Simulation summary

With r2SCAN meta-GGA, we obtain for the inversion domain boundary of the type IDB* on (10-10) in GaN (space group P63mc) (under 2% compressive biaxial strain in the plane, repeated every 31 Å) (remark: not checked against measurements; a shift away from the gap comes only from the repetition) a calculated BGN of -0.010 eV, a ΔE_VBM (E_VBM minus that of the perfect crystal) of -0.005 eV and a conduction band offset relative to the perfect crystal (positive upward) of 0.005 eV. With rev-vdW-DF2, we obtain for Mo(321) with adsorbed CO a ZPE change on adsorption of 0.03 eV, a net Bader charge of the adsorbate of -1.11 e, an adsorption-induced work function shift Δφ for a surface area of 1.11 nm² per adsorbate of 0.15 eV and a maximum harmonic vibrational wavenumber of the adsorbate of 1228 1/cm. Calculations on the product complex of the gas-phase ligand exchange WCl5 + SiH(CH3)3 → WHCl4 + SiCl(CH3)3 (doublet) with ωB97M-V//ωB97X-D3(BJ) (remark: not checked against measurements; strong spin-orbit coupling is left out) yield a H_rel (298 K, separated reactants as zero) of -68.9 kJ/mol. Calculations on O vacancy in amorphous In–Ga–Zn–O with a cation ratio In:Ga:Zn of 1:1:2 (Δμ = 0 relative to ½O2, E_F = CBM, sample 6 with 162 atoms) with HSE06 hybrid DFT (remark: a learned potential made the glass; not checked against measurements) yield a ΔE_f(min) + ΔE_m(long-range) for charge state +2 of 3.80 eV. With rev-vdW-DF2, we obtain for the band of the Hf-O stretch of O bonded to Hf and Si (mixed with the skeletal bend at Si bonded to three C and O; one mode per cell) at the reacting site after the step O-H* + SiMe3Cl → O-SiMe3* + HCl on hydroxylated m-HfO2(-111) surface (OH coverage: 2.3 nm⁻² terminal, 2.3 nm⁻² bridging) (supercell cross-section 1.3 nm²) (remark: not checked against measurements; the product may have lower forms; less sure, as it couples to atoms that were held) an I_IR per cell (E ⊥ surface) of 7.1 km/mol. Calculations on an isolated K⁰–W⁰ atom pair (lowest electronic state found, head-on collision, vs. center-of-mass energy) with scalar-relativistic Hartree-Fock (remark: not checked against measurements; lacks spin-orbit coupling, which matters here) yield a distance of closest approach r_0 at E = 1 eV of 2.605 Å, a distance of closest approach r_0 at E = 3 eV of 2.196 Å, a distance of closest approach r_0 at E = 10 eV of 1.757 Å, a distance of closest approach r_0 at E = 30 eV of 1.430 Å and a distance of closest approach r_0 at E = 100 eV of 1.103 Å. Calculations on a surface Al atom (bonded to 3 N, and to C of the adsorbate; 0.1 Å below the adsorbate-free surface's top heavy atom) beside intact adsorbed MgCp2 on clean (10-10)-oriented AlN surface (surface coverage 1.08 nm⁻²) with r²SCAN ΔSCF on r²SCAN+rVV10 geometries (remark: its lab check passed, but had no case like this; partly dissociated, with a bond stretched by over 18%) yield an Al 2p3/2 relative binding energy (substrate line set to zero) of 0.82 eV, an initial-state contribution to the Al 2p3/2 core-level shift relative to the substrate peak of 0.85 eV and an Al 2p3/2 final-state shift vs. the substrate line of -0.03 eV. Calculations on C on Si's site next to Sb on Si's site in diamond cubic Si (space group Fd-3m) (charge 0, spin 1/2, about C3v symmetry) with DD-PBE0 on HSE06 geometries yield a N↑ − N↓ summed over all C atoms of 0.26 electrons, a N↑ − N↓ summed over all Sb atoms of 0.13 electrons and a N↑ − N↓ summed over all Si atoms of 0.61 electrons.